Q: What does r2SCAN+rVV10//rev-vdW-DF2 give for the reaction Ru(CH3)Cp(CO)2* → Ru(CH3)Cp(CO)* + CO* on Ru(0001) precovered with 1.9 (Cp) per nm² (lateral cell area: 1.59 nm²) (remark: the same calculation in rev-vdW-DF2 missed its lab check on clean surfaces' barriers)?
A: The activation barrier from the adsorbed reactant is 0.35 eV and the energy of the transition state relative to the gas-phase reactant is -3.02 eV.